Simulation summary

Crystal & Case & Functional & Remark & Result \\
\hline
CH$_{3}$C(C)CH(ads) → CH$_{3}$CC(ads) + CH(ads) on Al$_{3}$Ti(110) with Al termination & - & rev-vdW-DF2 & - & d$_{TS}$(C–C) of the breaking bond 2.31 Å; ν‡ (magnitude of the imaginary frequency, fixed slab) 73 cm-1; Bader charge on the adsorbate in the transition state (net) -3.34 e; ΔE$_{ZPE}$‡ for the forward reaction -0.07 eV \\
cluster of 4 Sb atoms on a WSe$_{2}$ monolayer & unreacted with the surface & HSE06+D3(BJ)//r2SCAN+rVV10 & the same calculation in r2SCAN+rVV10 missed its lab check & energy of the heaped or upright form less the flat-lying form -1.53 eV \\
SiO2 on Si(001) under 1.5% biaxial tension & interstitial H (charge +1; 4.7 Å into the amorphous SiO2 from the interface; nearest its centre are H at 0.0 Å, O at 1.0 Å and O at 1.4 Å) in a stack & PBEsol on HSE06 geometries & atoms' shifts narrowly missed their lab check; one small model of the interface & defect-induced initial-state O 1s core-level shift for one atom 1.0 Å from the defect center 2.99 eV; defect-induced initial-state O 1s core-level shift for one atom 1.4 Å from the defect center 1.86 eV; defect-induced initial-state Si 2p core-level shift for one atom 2.3 Å from the defect center 1.47 eV; defect-induced initial-state O 1s core-level shift for one atom 2.3 Å from the defect center 1.31 eV; defect-induced chemical shift of the silicon 2p binding energy (initial state, one atom, lower-valued of 2 environments at 2.4 Å from the defect centre) 1.25 eV; defect-induced Si 2p core-level binding energy shift (initial-state approximation, single atom at 2.4 Å from the defect centre, higher-valued of 2 groups there) 1.40 eV \\
polar Pca2₁ Hf$_{0.5}$Zr$_{0.5}$O$_{2}$ containing Fe on 6.25% of cation sites together with compensating O-site vacancies on 1.56% of O sites & stress-free, one quasi-random Hf15Zr15Fe2O63 cell, single domain, axis 1 the long one and 3 along the polarization as counted from fluorite & HSE06 & not checked against measurements & elastic stiffness C$_{44}$ 82 GPa; elastic stiffness C$_{55}$ 70 GPa; elastic stiffness C$_{66}$ 111 GPa \\
Al[MeC(NiPr)2]Cl$_{2}$ adsorbed on AlCo-terminated CoAl(110) & iPr-amd: N,N'-diisopropylacetamidinate & rev-vdW-DF2 & the program warned about an electronic state & d$_{max}$(C-C) within the adsorbate 1.54 Å; d_Al–N of the adsorbed species 2.08 Å; longest intra-adsorbate C-N bond length 1.51 Å; longest intra-adsorbate Al-Cl bond length 2.31 Å \\
diffusion of the Ni self-interstitial along the Σ7 (321)[-111] symmetric tilt grain boundary in CsCl-type NiAl & - & PBEsol & not checked against measurements & point-defect segregation energy from bulk NiAl (negative if exothermic) -3.21 eV \\
CH$_{3}$C adsorbed on Al/Rh-terminated RhAl(110) & 1.01 nm² cell & rev-vdW-DF2 & not checked against measurements & integral formation energy per adsorbate at 7.9 nm⁻², CH$_{4}$(g)/H$_{2}$(g) references 2.55 eV; integral formation energy per adsorbate at 8.9 nm⁻², CH$_{4}$(g)/H$_{2}$(g) references 2.67 eV; integral formation energy per adsorbate at 9.9 nm⁻², CH$_{4}$(g)/H$_{2}$(g) references 2.76 eV \\
clean amorphous InGaZnO$_{4}$ & surface Zn atom (bonded to 3 O, and to O of the adsorbate; 1.6 Å below the adsorbate-free surface's top heavy atom) beside intact adsorbed Si(OEt)4, coverage 0.86 per nm² & HSE06 ΔSCF on r2SCAN+rVV10 geometries & its lab check passed, but had no case like this; one small patch, and a learned potential made the glass; its calibration, in a metal, may not carry over; at best metastable, as a reacted form is lower & Zn 2p3/2 core-electron binding energy (CEBE) from the adsorbate-free substrate's vacuum level on a scale anchored to one measured line 1027.48 eV \\
fluorinated (-111) facet of m-HfO$_{2}$ (θ_F = 18.3 nm⁻²) & surface Hf atom (bonded to 3 O and 4 F, and to Cl of the adsorbate; 1.8 Å below the adsorbate-free surface's top heavy atom) beside intact adsorbed HfCl4, coverage 0.76 per nm² & PBEsol ΔSCF on r2SCAN+rVV10 geometries & its lab check passed, but had no case like this; the surface is metastable, as it has a lower form; partly dissociated, with a bond stretched by over 18%; a bond of the surface opens; less sure, as electrons probably drifted into a level that the hole pulls down; less sure for a transition metal in a compound & XPS chemical shift of Hf 4f7/2 from the substrate component 0.90 eV \\
MoO2Cl2 adsorbed on diamond(100)-(2×1), with one H on each dimer atom & coverage 0.99 per nm², intact & HSE06-D3//r2SCAN+rVV10 & not checked against measurements & electronic adsorption energy ΔE$_{ads}$, exothermic negative -0.46 eV \\
near-interface Ga dangling bond backed by three N, Al$_{2}$O$_{3}$ on Al$_{0.25}$Ga$_{0.75}$N(0001) & 0.9 Å into the Al0.25Ga0.75N from interface 1, the Ga face, (0001), of Al0.25Ga0.75N against Al2O3, total charge +1, reaction: Ga-H + H on an anion → bare Ga + H2 & HISS & one path at one site in one model; not checked against measurements & initial state (IS) energy with the zero set at the noninteracting neutral dangling bond, gas-phase H$_{2}$ and Al$_{0.25}$Ga$_{0.75}$N valence-band-edge hole -3.14 eV; E$_{TS}$ relative to isolated DB⁰ + H$_{2}$(g) + h⁺ at the Al$_{0.25}$Ga$_{0.75}$N VBM -2.95 eV; E$_{final}$ − [E(isolated DB⁰) + E(H$_{2}$, gas) + E(h⁺ at Al$_{0.25}$Ga$_{0.75}$N VBM)] -3.23 eV \\
two-atom system of uncharged Cr and Au in free space & lowest electronic state found, relative to the separate atoms & scalar-relativistic Hartree-Fock & not checked against measurements & V(r = 0.7 Å) 741.1 eV; V(r = 0.8 Å) 429.4 eV; V(r = 0.9 Å) 259.5 eV; V(r = 1 Å) 162.2 eV; V(r = 1.1 Å) 104.1 eV; V(r = 1.2 Å) 68.75 eV \\
the reaction CH3O* → CH3* + O* on Si/Ti-terminated Ti5Si3(0001) & - & rev-vdW-DF2 & not checked against measurements; the program warned about an electronic state; an adsorbed atom has sunk below the surface & ΔE$_{rxn}$ (species adsorbed separately) -2.77 eV \\
polar Pca2₁ Hf$_{0.5}$Zr$_{0.5}$O$_{2}$ containing Ca on 3.12% of cation sites together with compensating O-site vacancies on 1.56% of O sites & (111) film at +2% biaxial strain, one quasi-random Zr16Hf15CaO63 cell & r2SCAN+rVV10 & - & average Born effective charge of Ca 2.52 e; average Born effective charge of Hf 5.22 e; average Born effective charge of Zr 5.30 e; average Born effective charge of O -2.63 e \\
F-covered amorphous Al$_{2}$O$_{3}$ (7.2 F atoms/nm²) & reaction Al* + 3 F* + 2 Ga(NMe2)3(g) → Al vacancy + AlF(NMe2)2(g) + 2 GaF(NMe2)2(g) at a top Al atom (originally bonded to 2 O and 2 F), 1.11 nm² cell & ωB97M-V//r2SCAN+rVV10 & r2SCAN+rVV10 missed its lab check on which materials etch; one patch of a glass that a learned potential made; the surface is metastable, as it has a lower form & overall reaction energy per atom removed 3.71 eV \\
reaction Ni(EtCp)* → Ni(cyclo[C(CHCH3)CHCHCHCH])* + H* on Si-terminated NiSi2(111) & - & optB88-vdW//rev-vdW-DF2 & the same calculation in rev-vdW-DF2 missed its lab check & activation energy (E$_{a}$) relative to the adsorbed reactant state 0.92 eV \\